DFT results

Compound, Method, Remark, Energy of substitutional P above the most favourable P configuration there [eV], Energy of the P_Rh–V_Rh pair relative to the most stable P state there [eV], Relative stability of the P interstitial/interstitialcy (energy above the lowest-energy P state there) [eV]
P diffusion along the Σ5 (001) twist grain boundary in fcc Rh, RPBE, the same calculation in r2SCAN missed its lab check, 0.11, 0.83, 0.00